When the recoil ejection of Si from the surface of Si(100)-(2×1) with Br-saturated dimers (1 Br on each dimer Si) (Si kicked along the outward surface normal with 17.93 eV, bonded by 4 Si-Si bonds, 3.31 Å beneath the topmost atom, 1.18 nm² supercell, T = 0 K, single trajectory) is calculated with r²SCAN molecular dynamics, the Si kinetic energy perpendicular to the surface at 116.45 fs is 1.69 eV.